Calculated properties

tetragonal Ba1 Mg2 Sb2 in #139 by vdW-DF-C09 → theoretical minimum direct band gap 0.879 eV
SnSTe in P21/c by rVV10 → highest Γ-point phonon frequency of the simulation cell 316.5 cm^-1